Relaxed structures from a DFT study of F on O's site in a stack of monoclinic HfO2(010) between TiN(001) electrodes with 3.7 more O per nm²

They can include metastable forms and reference structures, such as a clean host or a free molecule. Learned potentials proposed many of the starting structures, and made any amorphous part.

A periodic cell (FHf56N60O119Ti60), relaxed in r2SCAN:
296
Lattice="10.59 0 0 3.6134 10.0883 0 -0.6001 1.0899 30.2853" pbc="T T T"
Ti 6.695 0.819 0.006
Ti 4.888 3.25 -0.001
N 8.7 0.343 0.057
N 4.61 1.196 0.11
N 11.081 2.044 0.109
N 6.966 2.876 0.117
N 2.881 3.732 0.086
N 9.336 4.526 0.125
N 11.745 6.201 0.087
N 7.602 7.074 0.102
N 3.465 7.958 0.083
N 5.855 9.642 0.115
N 5.246 5.412 0.168
N 9.962 8.73 0.152
N 6.659 0.769 2.137
N 2.541 1.618 2.144
N 9.023 2.444 2.137
N 4.908 3.285 2.145
N 11.397 4.126 2.134
N 3.174 5.824 2.14
N 9.649 6.633 2.13
N 5.534 7.516 2.12
N 12.009 8.325 2.13
N 3.784 10.026 2.13
Ti 8.713 0.341 2.17
Ti 4.606 1.176 2.193
Ti 11.074 2.035 2.162
Ti 6.965 2.879 2.197
Ti 2.849 3.719 2.184
Ti 9.34 4.531 2.193
N 7.276 4.971 2.161
Ti 5.234 5.409 2.206
Ti 11.709 6.214 2.193
Ti 7.587 7.074 2.203
Ti 3.477 7.939 2.19
Ti 9.954 8.74 2.204
N 7.905 9.176 2.158
Ti 5.84 9.614 2.19
Ti 5.523 7.501 4.247
N 8.703 0.338 4.283
Ti 6.65 0.756 4.276
N 4.592 1.181 4.29
Ti 2.53 1.616 4.307
N 11.069 2.025 4.291
Ti 9.017 2.432 4.303
N 6.957 2.861 4.293
Ti 4.897 3.283 4.287
N 2.845 3.708 4.289
Ti 11.389 4.112 4.303
N 9.324 4.539 4.282
Ti 7.266 4.956 4.306
N 5.215 5.39 4.289
Ti 3.163 5.808 4.308
N 11.692 6.223 4.278
Ti 9.63 6.64 4.275
N 7.578 7.067 4.283
N 3.469 7.915 4.283
Ti 12 8.329 4.274
N 9.947 8.742 4.293
Ti 7.897 9.172 4.307
N 5.836 9.594 4.285
Ti 3.776 10.022 4.306
Ti 8.683 0.314 6.392
N 6.636 0.741 6.443
Ti 4.582 1.169 6.387
N 2.528 1.6 6.44
Ti 11.052 2.014 6.429
N 8.998 2.429 6.432
Ti 6.94 2.834 6.388
N 4.892 3.279 6.433
Ti 2.851 3.712 6.395
N 11.373 4.121 6.435
Ti 9.305 4.541 6.366
N 7.255 4.947 6.441
Ti 5.215 5.399 6.369
N 3.149 5.81 6.429
Ti 11.676 6.235 6.36
N 9.618 6.639 6.424
Ti 7.549 7.066 6.363
N 5.51 7.49 6.409
Ti 3.471 7.907 6.376
N 11.995 8.314 6.441
Ti 9.938 8.731 6.376
N 7.887 9.162 6.442
Ti 5.839 9.567 6.375
N 3.773 10.005 6.434
N 8.681 0.306 8.419
N 9.314 4.527 8.446
N 5.203 5.392 8.45
N 7.526 7.053 8.424
N 4.584 1.169 8.476
Ti 2.561 1.583 8.513
Ti 8.952 2.438 8.529
N 2.85 3.719 8.505
Ti 3.165 5.827 8.524
N 11.651 6.235 8.466
N 3.446 7.899 8.531
N 9.947 8.71 8.533
N 5.834 9.598 8.473
Ti 6.643 0.709 8.622
N 0.454 2.008 8.589
N 6.918 2.803 8.55
Ti 4.884 3.27 8.583
Ti 11.349 4.207 8.554
Ti 7.229 4.953 8.603
Ti 9.59 6.606 8.578
Ti 11.958 8.293 8.645
Ti 7.87 9.173 8.605
Ti 3.765 9.944 8.553
Ti 5.554 7.479 8.735
O 9.251 6.687 10.431
O 4.813 3.316 10.519
O 11.521 4.006 10.46
O 7.305 4.609 10.471
O 3.092 5.856 10.54
O 5.421 7.631 10.495
O 8.074 9.245 10.512
O 3.596 10.044 10.514
O 6.878 0.62 10.61
O 8.928 2.227 10.559
O 2.49 1.764 10.655
O 11.959 8.426 10.653
Hf 0.402 2.114 10.851
Hf 6.602 2.708 11.335
Hf 2.935 4.031 11.31
Hf 3.643 7.711 11.361
Hf 9.841 8.415 11.393
Hf 12.382 10.392 11.692
Hf 7.183 10.502 11.935
Hf 8.231 5.61 11.978
O 5.217 1.518 12.471
O 10.417 1.463 12.638
O 9.795 6.789 12.729
O 4.32 6.689 12.812
O 1.492 4.135 12.928
O 6.705 4.104 12.882
O 3.024 9.075 12.909
O 5.864 9.283 12.927
O 11.054 9.266 12.943
O 7.766 1.708 12.976
O 4.016 4.059 13.015
O 9.285 4.27 13.005
O 8.495 9.155 12.999
O 7.053 6.624 13.193
F 12.354 6.719 13.191
O 2.623 1.604 13.316
Hf 10.78 5.432 13.928
Hf 5.353 5.468 13.909
Hf 4.575 10.539 13.99
Hf 9.796 10.578 13.994
Hf 8.028 3.29 14.422
Hf 7.115 8.279 14.42
Hf 2.719 3.303 14.457
Hf 12.435 8.345 14.495
O 6.305 2.187 15.101
O 0.996 2.164 15.154
O 5.503 7.168 15.183
O 10.826 7.186 15.166
O 4.157 4.634 15.509
O 6.821 4.607 15.533
O 9.469 4.61 15.476
O 3.282 9.656 15.459
O 8.569 9.672 15.481
O 11.219 9.705 15.535
O 1.486 4.652 15.56
O 5.92 9.655 15.571
O 8.927 2.141 15.848
O 3.648 2.166 15.923
O 2.818 7.199 15.865
O 8.121 7.196 15.859
Hf 5.355 3.223 16.575
Hf 10.645 3.219 16.572
Hf 4.519 8.245 16.57
Hf 9.801 8.244 16.554
Hf 2.757 5.494 17.032
Hf 8.051 5.494 17.01
Hf 7.207 10.536 17.022
Hf 12.495 10.549 17.039
O -0.003 1.502 17.719
O 5.323 1.496 17.708
O 9.756 6.546 17.717
O 4.452 6.553 17.739
O 1.311 4.085 18.073
O 3.956 4.091 18.145
O 6.602 4.093 18.073
O 9.242 4.092 18.138
O 3.108 9.137 18.129
O 5.76 9.125 18.081
O 8.41 9.131 18.134
O 11.059 9.136 18.057
O 2.651 1.483 18.507
O 7.944 1.497 18.501
O 1.799 6.535 18.492
O 7.101 6.534 18.485
Hf 5.377 5.465 19.178
Hf 10.666 5.466 19.174
Hf 4.533 10.507 19.172
Hf 9.828 10.508 19.173
Hf 2.665 3.211 19.605
Hf 7.957 3.224 19.613
Hf 7.121 8.26 19.595
Hf 12.413 8.258 19.602
O 0.946 2.135 20.314
O 6.237 2.14 20.316
O 5.412 7.175 20.319
O 10.695 7.182 20.308
O 3.248 9.635 20.65
O 1.431 4.58 20.74
O 4.088 4.591 20.659
O 9.385 4.595 20.664
O 5.886 9.628 20.728
O 8.539 9.642 20.651
O 11.185 9.632 20.731
O 6.731 4.586 20.752
O 3.577 2.141 21.087
O 8.896 2.142 21.067
O 2.751 7.17 21.062
O 8.048 7.179 21.067
Hf 4.445 8.229 21.747
Hf 5.284 3.197 21.767
Hf 10.59 3.186 21.762
Hf 9.744 8.234 21.758
Hf 2.682 5.454 22.204
Hf 7.985 5.488 22.213
Hf 7.131 10.501 22.199
Hf 12.438 10.523 22.202
O 4.365 6.532 22.948
O -0.067 1.498 22.96
O 5.191 1.523 22.96
O 9.668 6.548 22.959
O 5.687 9.083 23.247
O 1.25 4.03 23.285
O 3.878 4.051 23.294
O 6.529 4.066 23.302
O 9.204 4.096 23.32
O 3.035 9.113 23.275
O 8.338 9.119 23.255
O 11.001 9.105 23.258
O 7.843 1.532 23.591
O 1.67 6.519 23.588
O 6.994 6.526 23.633
O 2.545 1.43 23.682
Hf 9.803 10.488 24.311
Hf 5.312 5.447 24.355
Hf 10.63 5.427 24.373
Hf 4.456 10.411 24.361
Hf 2.642 3.128 24.785
Hf 7.957 3.234 24.783
Hf 12.396 8.203 24.783
Hf 7.124 8.252 24.799
O 5.504 7.032 25.633
O 10.789 7.126 25.634
O 6.431 1.966 25.698
O 8.603 9.547 25.725
O 1.065 1.831 25.82
O 4.017 4.488 25.768
O 3.271 9.342 25.781
O 11.216 9.699 25.841
O 1.366 4.351 25.892
O 9.382 4.589 25.864
O 5.832 9.526 25.851
O 9.043 2.109 26.044
O 6.709 4.472 26.041
O 2.793 6.818 25.988
O 8.218 7.096 26.029
O 3.667 2.05 26.296
Hf 4.269 7.999 26.847
Hf 9.783 8.363 26.826
Hf 5.234 3.168 26.943
Hf 10.502 3.144 27.19
Hf 7.928 1.066 27.394
Hf 2.538 5.274 27.372
Hf 8.122 5.588 27.351
Hf 5.951 10.895 27.373
O 11.186 5.042 28.224
O 9.85 1.26 28.251
O 6.305 2.022 28.287
O 1.686 2.569 28.276
O 8.691 3.758 28.27
O 4.121 4.28 28.317
O 5.012 9.114 28.34
O 11.057 9.37 28.303
O 6.504 6.006 28.372
O 3.047 6.98 28.374
O 9.1 7.242 28.367
O 7.515 10.323 28.391
Ti 10.907 5.242 30.13
Ti 8.459 3.62 30.24
Ti 6.578 6.08 30.185
Ti 11.36 9.354 30.242
Ti 7.419 10.253 30.191
Ti 3.098 11.109 30.152
Ti 1.923 2.645 30.272
Ti 2.644 6.981 30.257
Ti 9.017 7.652 30.263
Ti 4.982 8.698 30.251

A periodic cell (Hf56N60O120Ti60), relaxed in r2SCAN:
296
Lattice="10.59 0 0 3.6134 10.0883 0 -0.6001 1.0899 30.2853" pbc="T T T"
Ti 6.683 0.83 0.005
Ti 4.872 3.259 -0.003
N 8.684 0.356 0.069
N 4.593 1.208 0.115
N 11.067 2.057 0.113
N 6.953 2.887 0.117
N 2.867 3.741 0.09
N 9.32 4.537 0.129
N 11.729 6.212 0.087
N 7.586 7.086 0.103
N 3.45 7.967 0.081
N 5.838 9.654 0.121
N 5.231 5.426 0.166
N 9.947 8.74 0.153
N 6.64 0.782 2.135
N 2.524 1.631 2.142
N 9.006 2.458 2.135
N 4.891 3.298 2.143
N 11.38 4.14 2.131
N 3.156 5.836 2.135
N 9.63 6.646 2.128
N 5.517 7.529 2.117
N 11.991 8.338 2.127
N 3.766 10.039 2.128
Ti 8.695 0.356 2.174
Ti 4.588 1.19 2.196
Ti 11.057 2.05 2.168
Ti 6.948 2.893 2.2
Ti 2.832 3.732 2.186
Ti 9.322 4.545 2.193
N 7.257 4.985 2.159
Ti 5.215 5.422 2.204
Ti 11.691 6.225 2.193
Ti 7.569 7.085 2.203
Ti 3.457 7.952 2.191
Ti 9.937 8.752 2.206
N 7.887 9.188 2.159
Ti 5.821 9.626 2.194
Ti 5.501 7.515 4.245
N 8.683 0.355 4.281
Ti 6.629 0.771 4.272
N 4.571 1.195 4.291
Ti 2.51 1.63 4.316
N 11.048 2.041 4.289
Ti 8.996 2.45 4.308
N 6.937 2.877 4.293
Ti 4.879 3.298 4.285
N 2.826 3.723 4.284
Ti 11.368 4.13 4.296
N 9.303 4.556 4.28
Ti 7.245 4.974 4.303
N 5.194 5.406 4.289
Ti 3.144 5.823 4.304
N 11.671 6.238 4.274
Ti 9.608 6.655 4.278
N 7.555 7.083 4.287
N 3.448 7.931 4.281
Ti 11.978 8.345 4.268
N 9.926 8.758 4.293
Ti 7.875 9.186 4.305
N 5.814 9.609 4.289
Ti 3.756 10.038 4.295
Ti 8.664 0.331 6.387
N 6.614 0.758 6.442
Ti 4.559 1.179 6.388
N 2.504 1.614 6.448
Ti 11.03 2.038 6.417
N 8.975 2.45 6.436
Ti 6.918 2.853 6.385
N 4.872 3.294 6.431
Ti 2.831 3.723 6.386
N 11.351 4.14 6.427
Ti 9.28 4.563 6.363
N 7.23 4.968 6.444
Ti 5.192 5.426 6.372
N 3.126 5.826 6.428
Ti 11.656 6.254 6.351
N 9.592 6.659 6.423
Ti 7.515 7.09 6.374
N 5.483 7.509 6.401
Ti 3.45 7.927 6.37
N 11.97 8.334 6.432
Ti 9.913 8.748 6.374
N 7.86 9.177 6.447
Ti 5.809 9.579 6.379
N 3.75 10.027 6.44
N 8.657 0.329 8.412
N 9.289 4.549 8.438
N 7.484 7.077 8.443
N 4.561 1.18 8.474
Ti 2.528 1.612 8.522
Ti 8.935 2.468 8.535
N 6.899 2.82 8.536
N 2.833 3.725 8.486
N 5.173 5.409 8.453
Ti 3.139 5.822 8.528
N 11.632 6.257 8.454
N 3.402 7.928 8.484
N 9.925 8.729 8.516
N 5.801 9.612 8.493
Ti 6.625 0.717 8.637
N 11.022 2.051 8.579
Ti 4.871 3.277 8.586
Ti 11.322 4.221 8.562
Ti 7.195 4.999 8.621
Ti 9.575 6.628 8.58
Ti 7.835 9.174 8.618
Ti 3.735 9.989 8.605
Ti 11.954 8.307 8.655
Ti 5.471 7.517 8.83
O 11.5 4.066 10.428
O 9.259 6.685 10.421
O 4.824 3.295 10.507
O 7.273 4.642 10.467
O 3.065 5.768 10.524
O 5.185 7.633 10.539
O 8.058 9.233 10.51
O 3.555 10.202 10.489
O 6.879 0.643 10.589
O 8.902 2.293 10.571
O 11.937 8.439 10.64
O 2.46 1.803 10.673
Hf 10.957 2.201 10.939
Hf 6.616 2.706 11.345
Hf 2.952 3.955 11.326
Hf 9.835 8.413 11.414
Hf 3.411 7.513 11.592
Hf 12.388 10.412 11.708
Hf 8.251 5.601 11.987
Hf 7.184 10.489 11.955
O 5.235 1.514 12.466
O 10.403 1.487 12.691
O 9.76 6.826 12.727
O 1.507 3.973 12.867
O 6.756 4.092 12.888
O 4.409 6.659 12.914
O 3.042 9.123 12.905
O 5.886 9.264 12.949
O 11.054 9.283 12.925
O 7.781 1.712 12.967
O 4.046 4.048 13.025
O 9.354 4.282 12.975
O 8.5 9.166 13.001
O 12.404 6.742 13.081
O 7.087 6.6 13.22
O 2.657 1.569 13.336
Hf 10.922 5.5 13.824
Hf 5.423 5.407 13.968
Hf 4.587 10.513 14.007
Hf 9.819 10.575 14.008
Hf 8.102 3.293 14.416
Hf 7.135 8.261 14.43
Hf 2.757 3.269 14.467
Hf 12.452 8.247 14.451
O 6.352 2.184 15.103
O 1.044 2.134 15.174
O 5.557 7.132 15.229
O 10.844 7.146 15.166
O 1.532 4.639 15.515
O 4.198 4.599 15.534
O 6.865 4.588 15.535
O 9.497 4.59 15.474
O 3.316 9.62 15.46
O 8.589 9.658 15.483
O 11.229 9.675 15.525
O 5.942 9.635 15.58
O 8.971 2.107 15.819
O 3.692 2.135 15.918
O 2.847 7.173 15.881
O 8.159 7.186 15.865
Hf 10.67 3.214 16.547
Hf 9.835 8.232 16.544
Hf 5.396 3.191 16.586
Hf 4.541 8.223 16.573
Hf 2.786 5.472 17.027
Hf 8.097 5.481 17
Hf 7.23 10.511 17.024
Hf 12.524 10.517 17.01
O 0.013 1.49 17.713
O 5.345 1.473 17.715
O 9.792 6.534 17.718
O 4.47 6.532 17.755
O 1.34 4.073 18.053
O 6.635 4.074 18.074
O 9.274 4.076 18.141
O 3.132 9.121 18.13
O 5.784 9.109 18.088
O 8.438 9.112 18.135
O 11.088 9.115 18.057
O 3.988 4.066 18.153
O 2.671 1.469 18.502
O 7.967 1.479 18.484
O 1.827 6.514 18.497
O 7.129 6.516 18.485
Hf 5.405 5.448 19.175
Hf 10.693 5.45 19.167
Hf 4.548 10.499 19.159
Hf 9.858 10.488 19.168
Hf 2.689 3.196 19.596
Hf 7.984 3.203 19.599
Hf 7.143 8.243 19.588
Hf 12.437 8.242 19.593
O 0.967 2.122 20.311
O 6.263 2.12 20.316
O 5.439 7.156 20.324
O 10.718 7.165 20.309
O 3.269 9.624 20.649
O 1.455 4.563 20.735
O 4.112 4.579 20.663
O 9.408 4.581 20.666
O 5.907 9.614 20.729
O 8.561 9.628 20.652
O 11.208 9.615 20.731
O 6.756 4.564 20.752
O 3.6 2.127 21.081
O 8.919 2.126 21.063
O 2.774 7.159 21.06
O 8.071 7.165 21.066
Hf 4.468 8.219 21.736
Hf 9.765 8.219 21.749
Hf 5.307 3.181 21.757
Hf 10.61 3.173 21.752
Hf 2.702 5.444 22.194
Hf 8.004 5.475 22.204
Hf 7.15 10.489 22.19
Hf 12.457 10.51 22.195
O 4.379 6.525 22.948
O -0.052 1.488 22.961
O 5.207 1.513 22.962
O 9.684 6.538 22.961
O 5.703 9.071 23.248
O 1.264 4.019 23.284
O 3.892 4.041 23.292
O 6.541 4.053 23.303
O 9.219 4.084 23.319
O 3.052 9.103 23.272
O 8.355 9.109 23.255
O 11.017 9.093 23.259
O 7.857 1.519 23.591
O 1.685 6.506 23.586
O 7.009 6.513 23.629
O 2.56 1.418 23.681
Hf 5.323 5.44 24.346
Hf 9.815 10.475 24.305
Hf 10.642 5.418 24.367
Hf 4.469 10.4 24.353
Hf 2.651 3.123 24.77
Hf 7.966 3.226 24.772
Hf 7.136 8.243 24.788
Hf 12.41 8.194 24.774
O 5.521 7.021 25.631
O 10.808 7.112 25.636
O 6.443 1.951 25.708
O 8.615 9.538 25.726
O 1.068 1.821 25.819
O 4.024 4.482 25.764
O 3.283 9.333 25.777
O 11.228 9.686 25.839
O 1.373 4.339 25.892
O 9.387 4.583 25.863
O 5.843 9.513 25.853
O 9.048 2.106 26.044
O 6.714 4.462 26.042
O 2.815 6.81 25.981
O 8.235 7.087 26.016
O 3.67 2.044 26.292
Hf 4.285 7.995 26.841
Hf 9.794 8.349 26.819
Hf 5.233 3.163 26.938
Hf 10.5 3.143 27.178
Hf 8.105 5.585 27.336
Hf 7.913 1.063 27.376
Hf 2.542 5.275 27.359
Hf 5.952 10.894 27.36
O 11.189 5.046 28.222
O 9.829 1.268 28.256
O 6.302 2.028 28.291
O 1.677 2.563 28.279
O 8.69 3.773 28.273
O 4.116 4.28 28.314
O 5.003 9.123 28.34
O 11.043 9.376 28.306
O 6.494 6.019 28.367
O 3.037 6.984 28.371
O 9.089 7.244 28.366
O 7.507 10.336 28.398
Ti 10.896 5.25 30.118
Ti 3.081 11.121 30.15
Ti 8.443 3.635 30.228
Ti 6.563 6.093 30.182
Ti 2.63 6.996 30.246
Ti 4.964 8.709 30.247
Ti 11.342 9.365 30.24
Ti 7.403 10.264 30.195
Ti 1.908 2.651 30.258
Ti 9.001 7.664 30.253

A periodic cell (FHf56N60O119Ti60), relaxed in HSE06:
296
Lattice="10.59 0 0 3.6134 10.0883 0 -0.6001 1.0899 30.2853" pbc="T T T"
Ti 6.71 0.831 0.045
Ti 2.519 1.521 0.005
Ti 4.867 3.24 0.035
Ti 9.607 6.551 0.004
Ti 5.59 7.613 0
N 8.692 0.344 0.102
N 2.888 3.726 0.134
N 11.747 6.196 0.12
N 7.602 7.07 0.131
N 3.462 7.956 0.118
N 4.6 1.202 0.152
N 11.079 2.04 0.163
N 6.972 2.867 0.162
N 9.339 4.521 0.168
N 5.246 5.411 0.2
N 9.961 8.721 0.186
N 5.85 9.642 0.157
N 6.657 0.764 2.137
N 2.539 1.613 2.148
N 9.025 2.442 2.145
N 11.402 4.124 2.138
N 3.175 5.824 2.144
N 9.649 6.628 2.131
N 5.535 7.517 2.12
N 12.006 8.322 2.13
N 3.781 10.021 2.135
Ti 8.706 0.336 2.211
Ti 4.612 1.162 2.23
Ti 11.071 2.027 2.201
Ti 6.965 2.88 2.237
N 4.911 3.28 2.151
Ti 2.847 3.712 2.229
Ti 9.347 4.531 2.234
N 7.273 4.971 2.168
Ti 5.234 5.422 2.238
Ti 11.713 6.214 2.231
Ti 7.589 7.074 2.237
Ti 3.473 7.944 2.232
Ti 9.955 8.729 2.241
N 7.907 9.171 2.161
Ti 5.833 9.601 2.231
Ti 5.523 7.491 4.244
N 8.702 0.337 4.286
Ti 6.654 0.762 4.27
N 4.589 1.18 4.288
Ti 2.527 1.626 4.33
N 11.068 2.023 4.283
Ti 9.021 2.432 4.328
N 6.957 2.859 4.29
Ti 4.89 3.281 4.292
N 2.848 3.705 4.287
Ti 11.396 4.101 4.3
N 9.325 4.535 4.283
Ti 7.26 4.943 4.305
N 5.216 5.385 4.289
Ti 3.166 5.791 4.322
N 11.691 6.216 4.277
Ti 9.626 6.629 4.279
N 7.578 7.061 4.285
N 3.469 7.908 4.28
Ti 11.998 8.324 4.272
N 9.944 8.739 4.291
Ti 7.898 9.175 4.305
N 5.834 9.593 4.285
Ti 3.773 10.028 4.31
Ti 4.587 1.15 6.348
Ti 9.301 4.55 6.333
Ti 5.228 5.41 6.337
Ti 11.67 6.245 6.323
Ti 7.553 7.072 6.333
Ti 3.47 7.904 6.335
Ti 9.928 8.722 6.335
Ti 5.844 9.541 6.338
Ti 8.67 0.295 6.358
N 6.633 0.735 6.445
N 2.531 1.594 6.44
Ti 11.041 2.002 6.392
N 8.995 2.423 6.434
Ti 6.946 2.829 6.35
N 4.893 3.275 6.429
Ti 2.853 3.718 6.354
N 11.374 4.119 6.439
N 7.256 4.943 6.44
N 3.15 5.81 6.428
N 9.617 6.637 6.425
N 5.509 7.485 6.407
N 11.989 8.307 6.443
N 7.888 9.156 6.442
N 3.769 9.998 6.433
N 4.583 1.165 8.436
N 9.321 4.517 8.416
N 5.205 5.389 8.419
N 11.652 6.227 8.432
N 7.526 7.049 8.394
N 5.831 9.601 8.434
N 12.292 10.387 8.374
Ti 2.574 1.568 8.463
Ti 8.945 2.442 8.491
N 6.92 2.8 8.517
Ti 4.889 3.273 8.543
N 2.854 3.715 8.464
Ti 11.349 4.228 8.524
Ti 3.172 5.823 8.483
N 3.441 7.896 8.496
N 9.943 8.71 8.5
Ti 3.761 9.92 8.513
Ti 6.637 0.706 8.599
N 0.456 1.994 8.552
Ti 7.228 4.951 8.574
Ti 9.581 6.604 8.55
Ti 11.944 8.286 8.612
Ti 7.877 9.168 8.578
Ti 5.56 7.47 8.689
O 11.537 3.984 10.42
O 7.313 4.603 10.442
O 9.252 6.69 10.399
O 5.417 7.633 10.44
O 8.945 2.214 10.509
O 4.81 3.311 10.477
O 3.093 5.854 10.495
O 8.081 9.253 10.481
O 3.588 10.027 10.463
O 6.878 0.642 10.567
O 2.498 1.741 10.608
O 11.942 8.434 10.612
Hf 0.417 2.087 10.789
Hf 6.594 2.716 11.31
Hf 2.939 4.038 11.282
Hf 3.649 7.709 11.316
Hf 9.841 8.41 11.37
Hf 12.384 10.395 11.657
Hf 7.191 10.504 11.913
Hf 8.229 5.611 11.955
O 5.221 1.518 12.45
O 10.429 1.445 12.585
O 9.793 6.789 12.701
O 4.328 6.685 12.765
O 7.766 1.717 12.946
O 6.71 4.115 12.861
O 1.501 4.164 12.914
O 3.019 9.07 12.873
O 5.877 9.297 12.922
O 11.055 9.278 12.914
O 4.018 4.062 12.991
O 9.28 4.286 13.002
O 8.497 9.162 12.979
O 7.058 6.625 13.18
F 12.35 6.726 13.183
O 2.613 1.621 13.275
Hf 10.777 5.441 13.918
Hf 5.351 5.478 13.886
Hf 4.579 10.552 13.966
Hf 9.801 10.583 13.975
Hf 2.716 3.31 14.433
Hf 8.024 3.294 14.408
Hf 7.116 8.281 14.405
Hf 12.437 8.352 14.475
O 0.997 2.172 15.133
O 6.31 2.189 15.086
O 5.499 7.177 15.16
O 10.826 7.196 15.15
O 3.285 9.656 15.437
O 4.155 4.634 15.492
O 6.821 4.603 15.526
O 9.469 4.609 15.471
O 8.572 9.67 15.466
O 11.223 9.705 15.521
O 1.486 4.649 15.553
O 5.923 9.655 15.562
O 8.933 2.146 15.836
O 3.654 2.17 15.906
O 2.818 7.209 15.858
O 8.12 7.202 15.858
Hf 9.8 8.246 16.547
Hf 5.353 3.226 16.563
Hf 10.646 3.221 16.563
Hf 4.519 8.25 16.558
Hf 2.759 5.502 17.021
Hf 8.052 5.498 17.004
Hf 7.21 10.544 17.011
Hf 12.496 10.557 17.028
O -0.005 1.505 17.711
O 5.32 1.502 17.701
O 9.754 6.549 17.712
O 4.452 6.556 17.729
O 1.31 4.095 18.071
O 3.955 4.104 18.14
O 6.601 4.101 18.07
O 9.242 4.103 18.139
O 3.106 9.15 18.123
O 5.76 9.135 18.077
O 8.408 9.145 18.131
O 11.058 9.147 18.052
O 2.647 1.488 18.502
O 7.941 1.501 18.498
O 1.797 6.537 18.491
O 7.099 6.536 18.486
Hf 5.377 5.472 19.176
Hf 10.667 5.472 19.174
Hf 4.535 10.513 19.17
Hf 9.829 10.516 19.171
Hf 2.664 3.213 19.603
Hf 7.956 3.225 19.613
Hf 7.119 8.262 19.594
Hf 12.412 8.26 19.6
O 0.949 2.139 20.316
O 6.241 2.144 20.318
O 5.414 7.181 20.318
O 10.698 7.188 20.308
O 3.249 9.631 20.65
O 1.433 4.576 20.747
O 4.089 4.587 20.662
O 9.387 4.591 20.67
O 5.888 9.626 20.732
O 8.54 9.638 20.653
O 11.186 9.63 20.735
O 6.732 4.583 20.758
O 3.581 2.145 21.092
O 8.898 2.147 21.075
O 2.753 7.175 21.068
O 8.051 7.183 21.074
Hf 5.283 3.197 21.774
Hf 10.591 3.186 21.77
Hf 4.444 8.231 21.752
Hf 9.743 8.234 21.764
Hf 2.684 5.459 22.21
Hf 7.989 5.491 22.22
Hf 7.134 10.507 22.204
Hf 12.44 10.528 22.208
O -0.067 1.499 22.968
O 5.193 1.522 22.967
O 4.366 6.533 22.953
O 9.67 6.546 22.965
O 1.249 4.037 23.3
O 3.878 4.061 23.309
O 6.529 4.071 23.315
O 9.203 4.103 23.339
O 3.036 9.121 23.282
O 5.688 9.093 23.255
O 8.339 9.127 23.265
O 11.001 9.114 23.267
O 7.847 1.529 23.616
O 1.672 6.516 23.608
O 2.546 1.433 23.698
O 6.995 6.524 23.65
Hf 9.804 10.49 24.328
Hf 10.628 5.43 24.39
Hf 5.311 5.451 24.366
Hf 4.46 10.415 24.374
Hf 2.639 3.13 24.803
Hf 7.956 3.233 24.804
Hf 7.124 8.25 24.809
Hf 12.394 8.204 24.793
O 5.5 7.034 25.648
O 10.785 7.131 25.644
O 6.428 1.964 25.723
O 8.606 9.54 25.736
O 1.067 1.829 25.844
O 4.02 4.488 25.788
O 3.273 9.339 25.784
O 1.367 4.347 25.921
O 9.382 4.591 25.89
O 5.828 9.519 25.868
O 11.209 9.691 25.865
O 2.788 6.832 26.021
O 9.032 2.125 26.091
O 6.707 4.466 26.063
O 8.21 7.108 26.061
O 3.663 2.06 26.321
Hf 9.779 8.358 26.848
Hf 4.269 8.009 26.865
Hf 5.231 3.172 26.971
Hf 10.501 3.144 27.225
Hf 7.915 1.06 27.42
Hf 2.541 5.281 27.393
Hf 8.109 5.594 27.374
Hf 5.965 10.885 27.393
O 9.819 1.269 28.299
O 6.315 2.038 28.32
O 1.669 2.529 28.325
O 8.711 3.789 28.32
O 4.107 4.271 28.349
O 11.217 5.024 28.274
O 11.044 9.373 28.339
O 6.514 5.98 28.428
O 3.05 6.976 28.411
O 9.104 7.233 28.397
O 5.006 9.118 28.366
O 7.508 10.34 28.445
Ti 10.932 5.247 30.182
Ti 6.566 6.077 30.238
Ti 7.431 10.246 30.241
Ti 3.073 11.097 30.19
Ti 8.467 3.646 30.256
Ti 2.659 7 30.282
Ti 11.342 9.336 30.276
